DFT results

NaAgClBr [R3m, no. 160]; GGA-PBEsol; directionally averaged hole effective mass (harmonic mean) 1.099 m_0; isotropic shear modulus μ (Hill approximation) 9.84 GPa; Young's modulus E in the Hill approximation 26.95 GPa; elastic constant C11 48.74 GPa; elastic constant C12 30.02 GPa
H2SeO4 [P212121, no. 19], uniaxial strain ∥ [010]: +1%; DFT-LDA (remark: doubtful); directionally averaged hole effective mass (harmonic mean) 4.365 m_0
SnSiN2O [Cc, no. 9]; GGA-PBEsol (remark: doubtful); directionally averaged hole effective mass (harmonic mean) 2.921 m_0
InBN2 [R3m, no. 160]; AM05; directionally averaged hole effective mass (harmonic mean) 0.343 m_0